CsHoS2 (R-3m), holes; HSE; highest power factor over relaxation time (300 K) 11 ×10¹⁰ W/(m K² s); highest power factor over relaxation time (600 K) 33 ×10¹⁰ W/(m K² s); highest power factor over relaxation time (900 K) 58 ×10¹⁰ W/(m K² s)
KB3SeO7 (P2_1/c); HSE; electronic permittivity 2.27; refractive index 1.51; birefringence 0.046; reflectance below the gap 0.041; electronic polarisability 12.5 Å³ per formula unit
MgCdSn2As4 (I-4); r²SCAN; band gap's slope at 300 K (by thermal expansion) -0.08 meV/K; band gap's zero point shift (by thermal expansion) -18 meV; band gap's shift at 300 K (by thermal expansion) -30 meV
Sr5Sn2P6 (Pbam); r2SCAN+SOC (remark: The undoped crystal's own electrons and holes change the coefficient by 10 μV/K or more up to 10¹⁸ per cm³ at 600 K and up to 10¹⁹ at 900 K, and the second set's often at heavier doping and lower temperature too. Those values, of which some even have their sign reversed, hang on the gap, and on giving electrons and holes the same relaxation time. r2SCAN usually makes a gap too narrow. HSE06 gives these bands a gap of 1.02 eV); undoped Seebeck coefficient (600 K) -204 μV/K; undoped Seebeck coefficient (900 K) -176 μV/K
Au3SnP7 (P21/m); HSE06+SOC; undoped Seebeck coefficient (best conducting, 300 K) 229 μV/K; undoped Seebeck coefficient (best conducting, 600 K) 173 μV/K; undoped Seebeck coefficient (best conducting, 900 K) 150 μV/K; undoped Seebeck coefficient (second, 300 K) -762 μV/K; undoped Seebeck coefficient (second, 600 K) -482 μV/K; undoped Seebeck coefficient (second, 900 K) -368 μV/K
6H-rubidium magnesium trichloride; r2SCAN+rVV10 (remark: without LO-TO splitting); highest zone-center phonon frequency 365 cm⁻¹
Pd2Zn (Pnma); r²SCAN; superconducting temperature at other mu star (0.10) 0.00 K; superconducting temperature at other mu star (0.16) 0.00 K
Ba2Hf3O8 (C2/m); r²SCAN; electronic permittivity 3.63; ionic permittivity 12.0; refractive index 1.90; birefringence 0.122; reflectance below the gap 0.097; electronic polarisability 23.8 Å³ per formula unit
CuMgCoF6 (C2/c); r2SCAN+U and HSE06; highest polar longitudinal frequency 594 cm-1
CuInS2 (Pna21), holes; HSE06+SOC; Seebeck coefficient at 300 K (doping 1e+18 per cm³) 558 μV/K; Seebeck coefficient at 300 K (doping 1e+19 per cm³) 363 μV/K; Seebeck coefficient at 300 K (doping 1e+20 per cm³) 186 μV/K; Seebeck coefficient at 300 K (doping 1e+21 per cm³) 66 μV/K
O3-NaRhO2; r²SCAN; nearest neighbours (Rh–O) 2.07 Å; nearest neighbours (Na–O) 2.36 Å
Ba2SmOsO6 (Fm-3m); r²SCAN (remark: has imaginary modes); most imaginary phonon frequency -49 cm-1; highest phonon frequency 804 cm-1
MoO2Cl2·H2O (Pmn2_1); r2SCAN and r2SCAN+rVV10 (remark: signs depend on the cell's orientation); electrons' part of the Pockels coefficient (r42) 0.52 pm/V; electrons' part of the Pockels coefficient (r33) 0.75 pm/V; electrons' part of the Pockels coefficient (r51) 0.74 pm/V; electrons' part of the Pockels coefficient (r13) 0.55 pm/V; electrons' part of the Pockels coefficient (r23) 0.38 pm/V
YAgZnF6 (P-31c), holes; HSE06+SOC (remark: The holes are so heavy that they may hop rather than move in bands, which the calculation assumes); highest power factor over relaxation time (300 K) 9.7 ×10¹⁰ W/(m K² s); highest power factor over relaxation time (600 K) 7.9 ×10¹⁰ W/(m K² s); highest power factor over relaxation time (900 K) 6.2 ×10¹⁰ W/(m K² s)
Ba6TeSe3S2 (C2/m), at 600 K; r2SCAN+rVV10; lattice thermal conductivity (a) 1.5 W/(m K); lattice thermal conductivity (b) 1.7 W/(m K); lattice thermal conductivity (c) 1.5 W/(m K)
Ca2Pd3Ge (R-3m); r2SCAN+SOC (remark: The undoped crystal's own electrons and holes change the coefficient by 10 μV/K or more up to 10²¹ per cm³ at 300 K, up to 10²¹ at 600 K and up to 10²¹ at 900 K, and the second set's often at heavier doping and lower temperature too. Those values, of which some even have their sign reversed, hang on the overlap, and on giving electrons and holes the same relaxation time); undoped Seebeck coefficient (a, 300 K) -2 μV/K; undoped Seebeck coefficient (a, 600 K) -4 μV/K; undoped Seebeck coefficient (a, 900 K) -6 μV/K; undoped Seebeck coefficient (c, 300 K) -13 μV/K; undoped Seebeck coefficient (c, 600 K) -22 μV/K; undoped Seebeck coefficient (c, 900 K) -27 μV/K